Relaxed structures from a DFT study of interstitial H in amorphous In-Hf-Zn oxide (In:Hf:Zn = 3:1:2)

They can include metastable forms and reference structures, such as a clean host or a free molecule. Learned potentials proposed many of the starting structures, and made any amorphous part.

A periodic cell (HHf10In30O85Zn20, charge +1), relaxed in r2SCAN:
146
Lattice="12.2033 0 0 0 12.2033 0 0 0 12.2033" pbc="T T T"
O 0.032 4.987 0.005
In 0.554 0.348 0.243
O 6.585 8.37 0.342
O 11.568 10.831 0.53
O 8.302 1.326 0.683
In 10.178 5.597 0.709
Zn 3.149 2.01 0.836
O 3.054 5.436 0.893
O 1.425 8.545 1.153
O 2.471 12.149 1.203
In 12.19 3.137 1.309
Hf 1.13 6.284 1.325
O 8.285 6.305 1.251
Zn 8.726 3.035 1.397
In 6.527 0.41 1.51
O 5.164 2.085 1.479
In 5.18 9.29 1.453
O 5.8 5.628 1.638
In 8.338 8.482 1.558
O 7.734 10.663 1.553
O 11.419 7.051 1.793
In 11.727 9.208 1.872
O 10.358 3.912 2
O 11.986 1.204 2.237
O 5.191 11.079 2.464
O 0.669 4.657 2.61
Hf 4.087 5.971 2.618
O 2.62 2.254 2.727
O 7.548 3.697 2.737
O 4.179 8.041 2.713
Zn 2.352 8.861 2.869
O 9.857 9.25 2.86
Hf 7.381 5.749 3.143
In 2.39 0.221 3.246
O 2.113 6.71 3.159
In 8.625 11.155 3.313
O 7.362 0.792 3.425
Zn 4.513 2.419 3.355
O 7.42 7.849 3.378
Zn 1.881 3.698 3.834
O 3.765 4.383 3.923
O 9.337 5.891 3.864
O 0.373 8.984 3.851
O 2.936 10.395 4.006
In 10.882 4.428 4.135
O 5.546 6.173 4.139
Hf 11.445 1.103 4.171
In 10.402 7.66 4.202
O 9.742 2.401 4.306
O 4.11 0.599 4.439
Hf 7.654 2.504 4.39
Hf 4.968 10.932 4.444
O 10.234 11.7 4.413
O 0.88 0.016 4.638
O 0.245 2.926 4.696
Zn 1.094 7.238 4.747
O 7.157 10.65 4.758
O 5.578 2.675 5.057
O 7.276 4.53 5.114
O 11.722 6.28 5.207
Zn 3.947 7.679 5.152
In 7.11 8.475 5.36
O 5.071 9.137 5.374
Hf 5.195 4.713 5.499
In 1.345 10.34 5.534
O 9.308 8.61 5.718
Zn 10.278 10.402 5.896
O 2.211 8.341 5.978
O 3.743 6.094 6.249
O 7.968 1.687 6.325
O 10.114 4.258 6.291
Zn 9.852 2.365 6.445
O 2.905 2.787 6.401
In 4.43 1.422 6.461
O 5.237 11.664 6.513
O 11.382 1.204 6.563
O 6.763 6.745 6.644
O 11.905 9.758 6.62
In 7.43 11.751 6.567
In 0.894 2.346 6.785
In 8.261 5.261 6.806
O 0.977 4.387 7.229
O 2.28 11.48 7.232
In 11.488 5.546 7.327
O 9.345 11.326 7.304
O 7.36 9.433 7.379
O 5.195 4.466 7.579
Zn 9.066 8.243 7.647
In 2.973 4.47 7.77
Zn 5.23 6.626 7.848
H 6.56 9.108 7.83
In 3.951 10.433 7.813
In 2.439 7.631 7.937
O 9.589 6.395 7.998
Zn 10.653 0.281 8.214
O 4.704 8.531 8.306
Zn 7.94 2.002 8.351
O 0.352 7.116 8.366
O 4.71 1.855 8.535
O 7.868 3.994 8.467
O 7.242 0.132 8.574
In 12.017 9.228 8.579
O 1.251 1.673 8.916
O 3.455 6.163 8.944
Zn 8.38 10.715 9.015
Zn 1.36 11.834 9.031
O 9.73 1.785 9.091
O 2.021 9.314 9.083
Zn 6.008 3.742 9.24
O 9.838 9.162 9.214
O 11.371 4.604 9.444
O 11.659 11.26 9.357
Zn 3.088 2.124 9.639
O 4.53 11.019 9.705
In 5.755 0.544 9.92
O 2.432 3.988 9.943
In 9.165 5.005 9.862
O 7.537 6.394 10.224
O 7.262 9.545 10.181
In 0.36 3.095 10.339
In 12.075 6.47 10.4
In 5.285 8.971 10.377
O 6.988 2.204 10.492
Zn 8.669 7.978 10.506
O 12.028 8.76 10.739
O 9.143 11.728 10.822
O 5.221 4.422 10.995
Hf 3.419 5.571 10.996
O 10.11 6.548 11.033
Hf 10.63 10.296 11.029
O 1.709 11.388 10.954
Hf 9.217 1.69 11.085
O 4.709 7.072 11.08
O 4.031 1.483 11.216
O 1.745 6.828 11.31
In 1.846 9.095 11.283
O 11.219 1.73 11.548
O 9.169 3.744 11.606
In 3.69 11.623 11.718
Zn 7.67 10.651 11.773
Zn 5.651 2.78 11.93
O 5.925 11.737 11.882
In 6.484 6.218 11.973
O 9.392 9.102 12.036
O 3.864 9.54 11.978
O 1.419 2.367 12.154

A periodic cell (HHf10In30O85Zn20, charge +1), relaxed in HSE06:
146
Lattice="12.2033 0 0 0 12.2033 0 0 0 12.2033" pbc="T T T"
O 0.067 5.071 0.093
In 0.521 0.358 0.276
O 6.598 8.361 0.401
O 8.291 1.321 0.634
O 11.563 10.816 0.563
Zn 3.135 2.007 0.831
In 10.235 5.645 0.791
O 3.061 5.498 0.897
O 8.315 6.313 1.249
O 1.42 8.549 1.159
O 2.461 12.176 1.209
Zn 8.781 3.019 1.362
In 0.086 3.196 1.393
Hf 1.163 6.339 1.381
In 5.161 9.358 1.377
In 6.539 0.426 1.487
O 5.165 2.084 1.454
O 5.824 5.605 1.615
In 8.343 8.496 1.58
O 7.752 10.66 1.563
O 11.433 7.087 1.904
O 10.412 3.894 1.97
In 11.759 9.241 1.952
O 11.978 1.237 2.234
O 5.211 11.102 2.439
Hf 4.129 6.013 2.617
O 4.205 8.062 2.591
O 2.61 2.283 2.722
O 7.573 3.649 2.716
O 0.704 4.707 2.69
Zn 2.406 8.889 2.881
O 9.881 9.251 2.886
Hf 7.405 5.685 3.097
O 2.165 6.754 3.223
In 2.423 0.246 3.252
Zn 4.53 2.465 3.324
In 8.623 11.17 3.32
O 7.38 0.787 3.407
O 7.635 7.766 3.466
O 9.369 5.739 3.796
O 0.533 9.113 3.832
Zn 1.932 3.719 3.895
O 3.818 4.404 3.922
O 2.992 10.435 4.04
O 5.612 6.168 4.095
Hf 11.454 1.098 4.178
In 10.928 4.4 4.164
In 10.198 7.57 4.162
O 9.757 2.393 4.327
O 4.154 0.633 4.398
Hf 7.676 2.492 4.393
Hf 4.998 10.939 4.419
O 10.25 11.687 4.396
O 0.905 0.034 4.619
O 0.254 2.924 4.701
Zn 1.002 7.324 4.73
O 7.18 10.639 4.767
O 5.6 2.699 5.056
O 7.329 4.512 5.113
O 11.65 6.342 5.205
O 5.101 9.091 5.247
Zn 3.874 7.712 5.253
In 7.097 8.436 5.37
Hf 5.257 4.746 5.502
In 1.347 10.367 5.537
O 9.291 8.572 5.742
Zn 10.272 10.364 5.876
O 2.17 8.339 6.036
O 3.786 6.073 6.239
O 7.966 1.664 6.33
O 10.139 4.254 6.317
In 4.42 1.443 6.404
O 2.873 2.791 6.379
Zn 9.851 2.361 6.482
O 5.226 11.652 6.47
O 11.391 1.2 6.558
O 6.716 6.664 6.623
O 11.91 9.777 6.629
In 7.424 11.738 6.568
In 0.88 2.36 6.799
In 8.277 5.238 6.826
O 0.969 4.405 7.22
O 2.249 11.463 7.236
In 11.489 5.569 7.328
O 9.319 11.274 7.292
O 7.325 9.374 7.375
O 5.176 4.425 7.601
In 2.968 4.484 7.74
Zn 9.058 8.224 7.663
Zn 5.173 6.634 7.824
H 6.525 9.073 7.828
In 3.949 10.506 7.798
O 9.588 6.374 8.012
In 2.389 7.687 8.006
Zn 10.627 0.239 8.188
O 4.632 8.571 8.253
Zn 7.881 1.988 8.36
O 0.319 7.124 8.397
O 4.611 1.697 8.468
O 7.901 4.001 8.48
O 7.207 0.086 8.568
In 11.971 9.226 8.584
O 1.23 1.672 8.906
O 3.424 6.183 8.916
O 9.691 1.753 9.037
Zn 8.35 10.68 9.026
Zn 1.323 11.82 9.047
O 1.955 9.347 9.127
O 9.812 9.139 9.231
Zn 6.077 3.887 9.289
O 11.628 11.234 9.358
O 11.408 4.591 9.489
Zn 3.085 2.132 9.598
O 4.503 11.019 9.699
In 5.722 0.543 9.896
O 2.445 3.997 9.93
In 9.205 4.979 9.902
O 7.21 9.5 10.185
In 0.356 3.044 10.331
O 7.568 6.343 10.26
In 5.225 8.995 10.32
O 6.923 2.215 10.421
In 12.085 6.459 10.433
Zn 8.673 7.947 10.533
O 11.995 8.753 10.755
O 9.114 11.68 10.805
Hf 9.247 1.64 11.044
O 5.212 4.459 11.012
Hf 3.407 5.598 10.981
O 4.724 7.093 11.03
O 1.674 11.406 10.985
O 10.133 6.511 11.081
Hf 10.625 10.283 11.058
O 3.999 1.489 11.205
O 1.761 6.863 11.281
In 1.799 9.118 11.3
O 11.236 1.601 11.432
O 9.197 3.659 11.56
In 3.657 11.645 11.704
Zn 7.642 10.62 11.769
Zn 5.626 2.78 11.897
O 3.836 9.566 11.937
O 5.901 11.736 11.875
In 6.473 6.259 11.974
O 9.365 9.095 12.041
O 1.374 2.396 12.165

A periodic cell (HHf10In30O85Zn20, charge +1), relaxed in r2SCAN:
146
Lattice="12.2033 0 0 0 12.2033 0 0 0 12.2033" pbc="T T T"
In 0.522 0.369 0.266
O 6.5 8.402 0.296
O 11.476 10.889 0.496
O 8.261 1.356 0.694
In 10.077 5.626 0.666
Zn 3.106 2.011 0.817
O 2.974 5.413 0.915
In 12.009 3.114 1.228
O 8.19 6.334 1.233
O 1.356 8.552 1.169
O 2.437 12.118 1.207
Hf 1.04 6.267 1.323
O 5.128 2.053 1.419
Zn 8.607 3.088 1.381
In 6.499 0.39 1.468
In 8.268 8.503 1.532
In 5.087 9.248 1.48
O 7.709 10.71 1.478
O 5.757 5.69 1.698
O 11.334 7.057 1.801
In 11.643 9.234 1.783
O 10.239 3.966 1.981
O 11.968 1.209 2.259
O 5.149 11.08 2.433
O 0.563 4.598 2.568
Hf 4.014 5.947 2.62
O 2.637 2.159 2.719
O 7.5 3.779 2.76
O 4.129 8.021 2.774
O 9.792 9.257 2.808
Zn 2.237 8.698 2.939
In 2.361 0.143 3.24
Hf 7.315 5.809 3.224
O 2.033 6.649 3.167
In 8.684 11.207 3.192
Zn 4.512 2.333 3.34
O 7.262 7.894 3.339
O 7.356 0.85 3.387
Zn 1.838 3.623 3.691
O 3.732 4.292 3.8
O 0.243 9.009 3.773
O 9.298 5.988 3.937
O 2.947 10.303 3.981
In 10.868 4.446 4.095
Hf 11.474 1.105 4.208
In 10.639 7.674 4.165
O 9.758 2.434 4.275
O 5.408 6.175 4.295
Hf 7.621 2.545 4.37
Hf 4.963 10.919 4.422
O 10.193 11.748 4.424
O 4.035 0.521 4.489
O 7.184 10.68 4.593
O 0.873 12.119 4.644
O 0.296 2.912 4.7
O 5.548 2.616 5.034
O 7.138 4.579 5.146
Zn 1.562 6.512 5.114
O 11.863 6.211 5.184
Zn 4.116 7.607 5.262
In 7.325 8.621 5.302
In 1.277 10.099 5.319
Hf 4.995 4.57 5.502
O 5.149 9.162 5.558
O 9.511 8.641 5.694
Zn 10.347 10.443 5.923
O 3.303 5.889 5.977
O 2.283 8.297 5.987
O 10.149 4.285 6.248
O 8.023 1.798 6.297
Zn 9.904 2.396 6.41
O 5.452 11.74 6.364
In 7.635 11.88 6.38
O 3.026 2.919 6.456
In 4.255 1.254 6.577
O 11.446 1.267 6.557
In 8.321 5.253 6.712
O 12.043 10.071 6.722
In 0.951 2.429 6.782
O 7.232 7.056 6.821
O 0.955 4.431 7.239
O 7.452 9.747 7.214
In 11.493 5.604 7.332
O 9.478 11.495 7.28
O 5.179 4.836 7.587
Zn 8.923 8.166 7.596
In 5.449 10.009 7.639
O 2.756 12.005 7.61
In 2.925 4.65 7.816
O 9.615 6.344 8.037
In 2.584 7.906 8.028
H 3.401 11.519 8.172
Zn 10.748 0.396 8.253
Zn 7.934 2.016 8.338
O 7.784 4.016 8.409
Zn 6.011 6.625 8.354
O 0.31 7.196 8.365
O 4.788 8.206 8.441
O 7.229 0.156 8.463
O 4.791 2.005 8.548
In 11.952 9.242 8.58
O 1.175 1.722 8.919
Zn 8.388 10.735 8.866
O 9.728 1.867 9.107
O 3.055 6.253 9.087
O 9.784 9.188 9.13
Zn 1.371 11.841 9.107
Zn 5.899 3.7 9.15
O 1.873 9.457 9.158
O 4.644 10.899 9.402
O 11.646 11.306 9.421
O 11.348 4.633 9.456
Zn 3.059 2.117 9.576
In 5.742 0.5 9.846
In 9.117 4.993 9.785
O 2.435 3.943 9.975
O 7.304 6.457 10.021
O 7.206 9.543 10.076
In 0.338 3.13 10.334
In 11.985 6.524 10.376
Zn 8.593 8.01 10.415
O 6.987 2.143 10.486
In 5.247 8.941 10.479
O 11.916 8.765 10.79
O 9.077 11.777 10.787
O 5.197 4.432 10.972
Hf 3.301 5.579 11.008
O 9.95 6.566 10.975
Hf 10.551 10.34 10.993
O 1.695 11.416 11.01
O 3.998 1.437 11.146
Hf 9.136 1.72 11.078
O 4.629 7.042 11.158
In 1.75 9.117 11.31
O 1.624 6.828 11.406
O 11.146 1.832 11.626
O 9.034 3.81 11.58
Zn 7.626 10.637 11.689
In 3.668 11.633 11.745
O 5.866 11.703 11.813
Zn 5.604 2.751 11.854
In 6.419 6.184 11.961
O 9.286 9.128 11.978
O 3.801 9.556 11.968
O 1.377 2.375 12.166
O 12.116 5.006 12.195

A periodic cell (HHf10In30O85Zn20, charge +1), relaxed in HSE06:
146
Lattice="12.2033 0 0 0 12.2033 0 0 0 12.2033" pbc="T T T"
In 0.514 0.369 0.285
O 6.5 8.409 0.32
O 11.489 10.875 0.498
O 8.251 1.368 0.687
In 10.088 5.641 0.675
Zn 3.096 2 0.828
O 2.988 5.434 0.898
In 12.003 3.12 1.224
O 8.203 6.348 1.232
O 1.352 8.556 1.159
O 2.434 12.121 1.218
Hf 1.045 6.258 1.312
O 5.127 2.041 1.408
Zn 8.613 3.097 1.381
In 6.505 0.394 1.466
In 8.264 8.511 1.545
In 5.075 9.274 1.457
O 7.719 10.719 1.492
O 5.774 5.692 1.687
O 11.348 7.058 1.774
In 11.641 9.221 1.782
O 10.247 3.978 1.974
O 11.959 1.225 2.251
O 5.159 11.075 2.445
O 0.575 4.593 2.554
Hf 4.029 5.956 2.607
O 2.645 2.139 2.736
O 4.14 8.024 2.73
O 7.504 3.779 2.768
O 9.798 9.247 2.805
Zn 2.252 8.692 2.915
Hf 7.333 5.814 3.212
O 2.05 6.648 3.157
In 8.675 11.208 3.207
In 2.378 0.132 3.25
Zn 4.518 2.341 3.331
O 7.362 0.854 3.38
O 7.298 7.89 3.366
Zn 1.839 3.614 3.677
O 3.743 4.295 3.784
O 0.233 8.981 3.765
O 9.321 5.983 3.913
O 2.945 10.291 3.987
In 10.862 4.445 4.099
Hf 11.481 1.106 4.202
In 10.625 7.671 4.17
O 9.761 2.439 4.276
O 5.418 6.175 4.276
Hf 7.618 2.545 4.372
Hf 4.966 10.914 4.431
O 10.196 11.749 4.406
O 4.029 0.505 4.513
O 7.188 10.69 4.613
O 0.862 12.089 4.607
O 0.29 2.913 4.699
O 5.549 2.625 5.021
O 7.151 4.584 5.149
Zn 1.551 6.528 5.098
O 11.853 6.213 5.183
Zn 4.117 7.604 5.287
In 7.332 8.626 5.315
In 1.256 10.072 5.29
Hf 5.006 4.579 5.483
O 5.158 9.157 5.556
O 9.511 8.643 5.693
Zn 10.352 10.452 5.923
O 3.308 5.879 5.956
O 2.282 8.292 6.003
O 10.142 4.292 6.248
O 8.02 1.79 6.296
Zn 9.903 2.398 6.393
O 5.443 11.736 6.373
In 7.623 11.88 6.399
O 3.002 2.893 6.49
In 4.234 1.24 6.597
O 11.452 1.275 6.554
In 8.313 5.239 6.732
O 12.051 10.049 6.713
In 0.931 2.451 6.797
O 7.247 7.051 6.824
O 0.953 4.448 7.229
O 7.442 9.744 7.217
In 11.488 5.605 7.332
O 9.465 11.491 7.273
O 5.173 4.841 7.573
Zn 8.942 8.152 7.591
In 5.451 10.011 7.637
O 2.777 12.032 7.678
In 2.922 4.661 7.793
O 9.614 6.323 8.042
In 2.576 7.914 8.039
H 3.417 11.536 8.229
Zn 10.73 0.392 8.25
Zn 7.923 2.009 8.347
O 7.785 4.019 8.423
Zn 6.014 6.64 8.353
O 0.286 7.202 8.367
O 4.781 8.218 8.431
O 7.218 0.142 8.469
O 4.802 2.001 8.546
In 11.956 9.248 8.581
O 1.158 1.745 8.929
Zn 8.379 10.72 8.87
O 9.715 1.857 9.108
Zn 5.888 3.707 9.143
O 3.05 6.254 9.065
O 9.783 9.181 9.133
Zn 1.354 11.873 9.134
O 1.866 9.438 9.175
O 4.659 10.895 9.394
O 11.642 11.295 9.411
O 11.361 4.632 9.464
Zn 3.062 2.13 9.568
In 9.124 4.989 9.796
In 5.737 0.494 9.85
O 2.436 3.954 9.967
O 7.312 6.454 10.041
O 7.194 9.533 10.09
In 0.344 3.138 10.348
In 11.984 6.523 10.369
Zn 8.597 8.007 10.433
O 6.981 2.126 10.48
In 5.235 8.957 10.465
O 11.915 8.764 10.784
O 9.082 11.765 10.792
O 5.188 4.439 10.968
Hf 3.305 5.589 10.99
O 9.963 6.551 10.98
Hf 10.553 10.331 10.996
O 1.686 11.417 11.029
O 3.99 1.422 11.136
Hf 9.139 1.716 11.079
O 4.637 7.057 11.133
In 1.737 9.121 11.312
O 1.618 6.825 11.392
O 11.15 1.828 11.622
O 9.037 3.797 11.567
Zn 7.625 10.634 11.697
Zn 5.597 2.747 11.838
In 3.654 11.64 11.754
O 5.852 11.702 11.824
In 6.409 6.212 11.96
O 9.285 9.129 11.988
O 3.796 9.569 11.952
O 1.368 2.37 12.175
O 12.12 4.999 12.194

A periodic cell (HHf10In30O85Zn20, charge +1), relaxed in r2SCAN:
146
Lattice="12.2033 0 0 0 12.2033 0 0 0 12.2033" pbc="T T T"
O 12.117 5.04 0.056
In 0.522 0.338 0.281
O 6.492 8.383 0.332
O 11.485 10.847 0.525
O 8.254 1.332 0.692
In 10.103 5.657 0.743
Zn 3.109 1.976 0.816
O 2.983 5.396 0.962
In 12.02 3.113 1.22
O 1.374 8.527 1.23
O 2.447 12.098 1.217
Zn 8.598 3.088 1.349
O 8.197 6.322 1.261
O 5.144 2.02 1.423
Hf 1.059 6.272 1.371
In 6.507 0.351 1.477
In 5.051 9.199 1.506
O 7.739 10.7 1.491
In 8.271 8.501 1.569
O 5.762 5.692 1.74
O 11.356 7.063 1.897
In 11.686 9.256 1.887
O 10.243 3.94 1.981
O 11.967 1.197 2.249
O 5.168 11.035 2.443
O 0.561 4.577 2.602
O 2.647 2.152 2.717
Hf 4.018 5.94 2.661
O 7.513 3.765 2.762
O 4.1 8.019 2.848
O 9.803 9.247 2.849
Zn 2.195 8.702 3.073
O 2.038 6.62 3.223
In 8.702 11.196 3.211
In 2.399 0.131 3.255
Zn 4.54 2.343 3.318
Hf 7.342 5.797 3.252
O 7.373 0.838 3.397
O 7.27 7.875 3.365
Zn 1.851 3.605 3.705
O 3.763 4.271 3.828
O 9.332 5.968 3.941
O 0.295 9.055 3.864
In 10.898 4.428 4.109
O 2.977 10.325 4.062
Hf 11.49 1.088 4.2
In 10.687 7.66 4.213
O 9.777 2.413 4.285
O 5.418 6.188 4.337
O 4.124 0.543 4.439
Hf 7.673 2.532 4.365
Hf 4.988 10.9 4.433
O 10.22 11.725 4.435
O 7.201 10.664 4.612
O 0.31 2.883 4.717
O 0.908 12.157 4.665
O 5.587 2.631 5.055
O 7.166 4.576 5.15
O 11.886 6.176 5.241
Zn 1.569 6.538 5.166
Zn 4.119 7.613 5.281
In 7.33 8.592 5.331
Hf 5.018 4.593 5.526
O 5.175 9.152 5.592
In 1.408 10.235 5.556
O 9.496 8.591 5.712
Zn 10.366 10.394 5.91
O 3.305 5.858 6.021
O 2.326 8.291 6.04
O 8.03 1.761 6.305
O 10.159 4.241 6.261
Zn 9.924 2.353 6.439
O 5.425 11.719 6.395
In 7.651 11.836 6.397
In 4.455 1.357 6.471
O 3.045 2.861 6.456
O 11.452 1.209 6.573
In 8.34 5.214 6.743
O 11.997 9.866 6.713
In 1.002 2.301 6.765
O 7.248 7.016 6.863
O 7.451 9.719 7.231
O 0.946 4.284 7.327
O 9.491 11.433 7.282
O 2.336 11.572 7.28
In 11.519 5.516 7.372
O 5.193 4.783 7.613
Zn 8.943 8.106 7.61
In 5.461 9.978 7.681
H 3.082 11.146 7.732
In 2.922 4.588 7.833
O 9.643 6.282 8.074
In 2.598 7.842 8.072
Zn 10.749 0.327 8.264
Zn 7.941 1.973 8.35
O 7.8 3.974 8.431
Zn 6.022 6.587 8.391
O 0.337 7.1 8.413
O 7.242 0.104 8.471
O 4.796 1.932 8.524
O 4.794 8.163 8.471
In 11.929 9.141 8.607
O 1.26 1.578 8.904
Zn 8.405 10.678 8.879
O 9.739 1.812 9.105
O 3.083 6.183 9.116
Zn 1.353 11.685 9.099
Zn 5.923 3.663 9.182
O 9.769 9.116 9.154
O 1.856 9.38 9.204
O 4.605 10.863 9.416
O 11.621 11.222 9.433
O 11.36 4.553 9.51
Zn 3.094 2.064 9.579
In 5.742 0.438 9.844
In 9.129 4.943 9.825
O 2.442 3.878 9.992
O 7.307 6.409 10.056
O 7.187 9.5 10.082
In 0.366 3.013 10.281
In 12 6.446 10.427
Zn 8.591 7.958 10.436
O 6.976 2.096 10.464
In 5.235 8.902 10.507
O 11.905 8.701 10.824
O 9.079 11.72 10.799
O 5.202 4.39 10.998
Hf 3.309 5.529 11.04
O 9.956 6.513 11.014
Hf 10.556 10.282 11.031
O 1.685 11.37 11.024
Hf 9.149 1.662 11.082
O 4.011 1.399 11.158
O 4.63 6.999 11.194
O 1.65 6.799 11.439
In 1.736 9.068 11.355
O 11.162 1.768 11.602
O 9.023 3.736 11.582
Zn 7.618 10.588 11.699
In 3.664 11.592 11.739
O 5.865 11.661 11.82
Zn 5.622 2.7 11.857
In 6.425 6.162 11.997
O 9.263 9.082 11.99
O 3.79 9.517 11.99
O 1.376 2.352 12.165

A periodic cell (HHf10In30O85Zn20, charge +1), relaxed in HSE06:
146
Lattice="12.2033 0 0 0 12.2033 0 0 0 12.2033" pbc="T T T"
O 12.121 5.056 0.071
In 0.511 0.342 0.294
O 6.49 8.393 0.36
O 11.497 10.835 0.53
O 8.244 1.34 0.683
Zn 3.098 1.968 0.822
In 10.123 5.694 0.774
O 2.997 5.421 0.952
In 12.019 3.129 1.219
O 1.369 8.532 1.226
O 2.441 12.105 1.223
Zn 8.604 3.101 1.336
O 8.21 6.341 1.263
O 5.144 2.01 1.411
Hf 1.07 6.276 1.371
In 6.513 0.355 1.472
In 5.034 9.227 1.482
O 7.748 10.711 1.505
In 8.265 8.515 1.585
O 5.781 5.698 1.732
O 11.372 7.076 1.903
In 11.688 9.257 1.9
O 10.25 3.955 1.966
O 11.956 1.219 2.238
O 5.176 11.032 2.45
O 0.565 4.581 2.601
O 2.652 2.141 2.727
Hf 4.036 5.955 2.654
O 7.52 3.765 2.765
O 4.106 8.028 2.807
O 9.809 9.247 2.85
Zn 2.204 8.703 3.065
Hf 7.364 5.802 3.242
O 2.058 6.622 3.224
In 8.693 11.201 3.224
In 2.418 0.127 3.261
Zn 4.545 2.352 3.305
O 7.379 0.846 3.389
O 7.309 7.871 3.395
Zn 1.854 3.601 3.694
O 3.782 4.276 3.815
O 9.36 5.96 3.914
O 0.297 9.042 3.865
In 10.901 4.428 4.114
O 2.98 10.325 4.077
Hf 11.499 1.089 4.192
In 10.68 7.656 4.214
O 9.783 2.422 4.285
O 5.428 6.196 4.322
O 4.133 0.544 4.44
Hf 7.68 2.534 4.364
Hf 4.992 10.901 4.439
O 10.222 11.73 4.418
O 7.205 10.676 4.63
O 0.9 12.131 4.625
O 0.309 2.881 4.717
O 5.591 2.642 5.056
O 7.181 4.584 5.15
O 11.878 6.181 5.246
Zn 1.559 6.561 5.159
Zn 4.121 7.612 5.317
In 7.338 8.598 5.346
Hf 5.03 4.609 5.511
O 5.186 9.151 5.59
In 1.397 10.227 5.554
O 9.497 8.585 5.71
Zn 10.37 10.396 5.907
O 3.314 5.852 6.004
O 2.327 8.288 6.064
O 8.029 1.751 6.302
O 10.154 4.247 6.263
Zn 9.926 2.354 6.426
O 5.41 11.724 6.398
In 7.642 11.835 6.413
In 4.476 1.378 6.461
O 3.029 2.835 6.487
O 11.46 1.214 6.57
O 11.995 9.84 6.711
In 0.989 2.316 6.778
In 8.334 5.195 6.766
O 7.266 7.009 6.87
O 7.435 9.718 7.232
O 0.948 4.298 7.313
O 9.478 11.422 7.273
O 2.285 11.533 7.29
In 11.516 5.512 7.377
O 5.189 4.787 7.601
Zn 8.965 8.082 7.605
In 5.457 9.986 7.673
H 3.051 11.132 7.716
In 2.921 4.598 7.811
O 9.645 6.254 8.086
In 2.59 7.851 8.091
Zn 10.731 0.314 8.257
Zn 7.931 1.962 8.358
O 7.801 3.974 8.445
Zn 6.03 6.604 8.395
O 0.313 7.098 8.424
O 7.229 0.087 8.473
O 4.805 1.922 8.514
O 4.787 8.177 8.459
In 11.927 9.137 8.611
O 1.254 1.589 8.909
Zn 8.393 10.656 8.881
O 9.726 1.795 9.101
O 3.081 6.182 9.097
Zn 1.331 11.694 9.112
Zn 5.916 3.669 9.178
O 9.764 9.1 9.157
O 1.844 9.359 9.227
O 4.614 10.859 9.405
O 11.61 11.202 9.425
O 11.379 4.542 9.526
Zn 3.101 2.078 9.567
In 5.735 0.429 9.842
In 9.138 4.934 9.841
O 2.442 3.887 9.982
O 7.315 6.404 10.079
O 7.172 9.487 10.097
In 0.375 3.005 10.288
In 12 6.437 10.429
O 6.964 2.076 10.452
Zn 8.597 7.95 10.456
In 5.219 8.92 10.49
O 11.899 8.695 10.824
O 9.08 11.7 10.801
O 5.191 4.395 10.995
Hf 3.315 5.538 11.025
O 9.969 6.491 11.029
Hf 10.556 10.269 11.038
O 1.673 11.374 11.038
O 4 1.387 11.147
Hf 9.153 1.649 11.079
O 4.638 7.014 11.17
O 1.649 6.8 11.43
In 1.72 9.07 11.361
O 11.17 1.75 11.587
O 9.018 3.704 11.557
Zn 7.612 10.581 11.706
In 3.646 11.6 11.743
Zn 5.615 2.694 11.84
O 5.848 11.66 11.827
In 6.416 6.196 12.001
O 9.261 9.079 12.003
O 3.781 9.531 11.972
O 1.361 2.358 12.172
